DFT results

When a two-atom system of uncharged In and Xe in free space (energy: CM frame, scattering: classical, potential: repulsive part, state: lowest found) is calculated with scalar-relativistic r2SCAN (remark: not checked against measurements), the momentum transfer cross-section σmt at a collision energy of 100 eV is 5.88 Å², the momentum transfer cross-section σmt at a collision energy of 300 eV is 3.72 Å², the momentum transfer cross-section σmt at a collision energy of 1000 eV is 2.11 Å² and the momentum transfer cross-section σmt at a collision energy of 3000 eV is 1.13 Å².
We ran DFT (PBEsol) on sigma-5 (210)[001] symmetric tilt grain boundary in fcc Cu with Ag impurity (solute coverage of one atom per 0.86 nm²) (remark: only its sign in r2SCAN was checked against measurements) and found that its solute-induced change in the work of separation per solute atom in the Rice-Wang model, lowest-energy site on either fracture surface (negative = embrittling) is -0.21 eV.
We ran r2SCAN+rVV10//rev-vdW-DF2 on Al(CH3)Cl2 on Al-terminated Al3Ta(110) (remark: the same calculation in rev-vdW-DF2 missed its lab check on binding energies) and found that its Gibbs adsorption energy within the harmonic approximation at 200 °C and 10 Pa is -0.84 eV, its Gibbs adsorption energy within the harmonic approximation at 300 °C and 10 Pa is -0.57 eV and its Gibbs adsorption energy within the harmonic approximation at 400 °C and 10 Pa is -0.31 eV.
When aqueous [BF3(H2O)] (tetrahedral, singlet) is calculated with ωB97M-V/SMD//B3LYP-D4 with no outer waters, the HOMO level is -13.288 eV, the E(LUMO) (may correspond to a diffuse state) is 0.615 eV, the ΔG_solv (implicit solvent) is -88.0 kJ mol⁻¹ and the dipole moment is 7.54 D.
When intact adsorbed SiMe3(NHSiMe3) on hydroxylated monoclinic ZrO2(-111), with 4.5 bridging OH per nm² (coverage 0.75 per nm²) is calculated with r2SCAN on r2SCAN+rVV10 geometries (remark: a bond of the surface opens), the adsorbate-induced vacuum level shift relative to the adsorbate-free surface is -0.37 eV.
We ran RPBE//r2SCAN+rVV10 on the reaction Br(g) → Br(surface) on molybdenum (110) surface, bare before adsorption, with 14.3 × 10¹⁴ Br atoms/cm² adsorbed (simulation cell with a 0.84 nm² cross-section parallel to the surface) (remark: r2SCAN+rVV10 missed its lab check; a rebuilt layer, which a real surface needn't reach) and found that its ΔEr averaged over coverage from 0 to this value is -2.22 eV.
We ran HSE06 hybrid DFT on an O vacancy with 2 Al in place of 2 Hf beside it near the interface of amorphous HfO2 on amorphous InGaZn4O7 (0.2 Å into the amorphous HfO2 from interface 1) (remark: one site in one model; shallow levels aren't counted; includes a wider rearrangement of the stack) and found that its charge state stable throughout the band gap of amorphous InGaZn4O7 is 0.00 e.
We ran r2SCAN meta-GGA on an O atom (bonded to 1 In, 1 Ga and 1 Zn at 1.83 to 2.21 Å) in amorphous phase of In-Ga-Zn-O with 2:2:1 cation stoichiometry (quenched, defect-free, sample ID 3) (remark: such values missed their lab check; a learned potential made the glass) and found that its electric quadrupole coupling constant C_Q of the O-17 nucleus is 5.74 MHz and its ηQ is 0.17.
We ran ωB97X-D3(BJ) on gaseous pyrazine and found that its C-H bond distance is 1.086 Å, its bond distance R(C-C) is 1.391 Å and its C-N bond distance is 1.330 Å.
When the first activated complex formed as H3PO4 splits the indium–oxygen bond of In(OH)F(H2O)-OIn(OH)2(H2O) (a cluster mimicking In2O3) in aqueous solution (3 further explicit waters, etchant at 1 mol/L, a path on which the metal first binds the new group; at this point: In-O forms) is calculated with ωB97M-V/SMD//B3LYP-D4, the Wiberg bond order (WBO) of the indium–oxygen bond to the leaving group is 0.39, the IAO net charge q(In) of the central atom is 1.65 e, the IAO charge q(O) of the leaving atom is -0.89 e and the bond order (Wiberg) of the nascent In–O bond is 0.09.
We ran harmonic transition-state theory on r2SCAN+rVV10//rev-vdW-DF2 on CH3NCH2* → CH2NCH2* + H* on the Mo/N-terminated β-Mo2N(001) surface (remark: the same calculation in rev-vdW-DF2 missed its lab check on barriers; the program warned about an electronic state) and found that its log10 of the reverse rate coefficient in s⁻¹ per surface site at 300 °C, for unit coverages of the reacting species is 5.6.
We ran harmonic transition-state theory on r2SCAN+rVV10//rev-vdW-DF2 on SiH3OH_ads → SiH2OH_ads + H_ads on silicon-terminated tetragonal WSi2(112) (remark: the same calculation in rev-vdW-DF2 missed its lab check on barriers) and found that its log10(kf/s⁻¹) at 200 °C is 7.6, its log10(kf/s⁻¹) at 300 °C is 8.3, its log10(kf/s⁻¹) at 400 °C is 8.8, its log10 of the reverse rate coefficient in s⁻¹ per surface site at 300 °C, for unit coverages of the reacting species is -1.2 and its log10 of the reaction probability per incident gas molecule at 300 °C is -2.2.
We ran optB88-vdW//rev-vdW-DF2 on the reaction Cu(acac)2* → Cu(CH3C(O)CHC(CH2)O)(acac)* + H* on Al-terminated θ-CuAl2(001) precovered with 3.8 CH3 per nm² (1.83 nm² cell, acac: acetylacetonate) (remark: the same calculation in rev-vdW-DF2 missed its lab check on clean surfaces' barriers; the surface itself rearranges; the search may have missed a lower arrangement of the layer) and found that its TS energy vs. gas-phase reactant is -3.88 eV.
When Au2Sc2Sn (P4/mbm) (r2SCAN-relaxed structure) is calculated with r2SCAN + SOC, the G/A (ballistic) across (001) is 0.624 ×10¹⁵ S/m², the G/A (ballistic) across (100) is 0.211 ×10¹⁵ S/m², the G/A (ballistic) across (110) is 0.207 ×10¹⁵ S/m², the G/A (ballistic) across (101) is 0.584 ×10¹⁵ S/m² and the G/A (ballistic) across (111) is 0.553 ×10¹⁵ S/m².
We ran r2SCAN+rVV10 on r2SCAN geometries on an added Al atom in a-ZrO2 (q = +3, midgap Fermi level, mean over the most stable site in each supercell) (remark: not checked against measurements; a learned potential made the glass) and found that its solution energy referenced to bulk Al is -4.51 eV and its solution energy referenced to the isolated Al atom is -8.24 eV.
When B2OsSc (Pnma) (r2SCAN-optimized geometry with lattice parameters b < a < c) is calculated with HSE06 + Boltzmann transport with a constant relaxation time (remark: the same calculation in r2SCAN missed its lab check on Hall coefficients for a constant mean free path), the low-field Hall coefficient R0 for H ∥ a at T = 295 K is -31.2 ×10⁻¹⁰ m³/C, the weak-field ordinary Hall coefficient at 295 K with the magnetic field along the b axis is 7.52 ×10⁻¹⁰ m³/C, the low-field ordinary Hall coefficient RH at 295 K for B ∥ c is 9.45 ×10⁻¹⁰ m³/C and the direction-averaged ordinary low-field Hall coefficient RH at 295 K (negative for electrons) is -4.75 ×10⁻¹⁰ m³/C.